1. oxygen-vacancy–nitrogen complex near the amorphous SiO2/amorphous InGaZnO4 interface (model no. 2), 1.3 angstroms inside the InGaZnO4 (amorphous) from interface 2: HSE06 (remark: one site in one model; the passivant doesn't stay bonded at the defect; this method missed its lab check) Fermi-contact term A_iso for N-14, atom of highest spin density, q = +4 17.0 MHz
2. V_O + NH complex near the a-Al2O3/a-InGaZnO4 interface, 1.5 angstroms inside the InGaZnO4 (amorphous) from interface 1: HSE06 (remark: one site in one model; this method missed its lab check) Fermi-contact term A_iso for N-14, atom of highest spin density, q = +3 22.7 MHz